Simulation summary

formula & space group & system & functional & result & experimental value \\
\hline
Mo$_3$TiGe$_8$ & Pm, monoclinic & - & PBEsol & cell length a 6.371 Å; cell length b 3.415 Å; lattice parameter c 8.646 Å; ρ$_{calc}$ 8.093 g/cc; average nearest-neighbor distance 2.586 Å; β angle of the conventional unit cell 90.05 ° & - \\
tantalum(V) oxide & Pmm2, orthorhombic & - & LDA & cell length a 3.786 Å; cell length b 7.198 Å; lattice parameter c 6.121 Å; ρ$_{calc}$ 8.798 g/cc; average nearest-neighbor distance 1.911 Å; shortest interatomic distance involving Ta 1.899 Å & Ta2O5 (phase not stated): density = 8.2 g/cm³ (printed as specific gravity) \\
Zn$_3$Pb$_2$S$_4$Se & Imm2, orthorhombic & - & PBEsol & cell length a 3.949 Å; cell length b 3.998 Å; lattice parameter c 31.41 Å; ρ$_{calc}$ 5.476 g/cc; average nearest-neighbor distance 2.487 Å & - \\
BaHfAl4 & F-43m & -1% biaxial strain in the (111) plane & PBE & cell length a 7.959 Å; ρ$_{calc}$ 5.584 g/cc; average nearest-neighbor distance 2.953 Å; minimum distance from Al to its nearest neighbors 2.785 Å; longest Al–neighbour distance in the first coordination sphere 2.855 Å; lattice strain perpendicular to the (111) planes 1.012 % & - \\